Calculated properties

ωB97M-V//ωB97X-D3(BJ) run on gas-phase DEA reaction CHFBr₂ + e⁻ → CHBr₂⁻ + F (remark: not checked against measurements) finished: Eth (thermochemical, 0 K) = 2.94 eV
PBE0-D3(BJ)//ωB97X-D3(BJ) run on gas-phase dissociative electron attachment e⁻ + Hdmae → dmae⁻ + H, parent molecule: 2-dimethylaminoethanol, dmae: 2-dimethylaminoethoxyl radical (remark: not checked against measurements) finished: Eth (thermochemical, 0 K) = 2.61 eV